First-principles data

At the HSE06 level, SrCu3 in P63/mmc shows an average DOS within approximately ±0.2 eV of the Fermi level of 0.321 states/eV per atom.